Calculated properties

(11-20)-oriented AlSnS2 surface (#166), 6.9 Å thick film
functional: HSE
theoretical VBM–CBM gap: 0.00 eV

HfTi3VN5 (Cm), neutral V-on-Ti antisite (site 3 of 3), 30-atom cell
functional: r²SCAN
N(E) within ~0.4 eV of EF: 0.400 states/eV per atom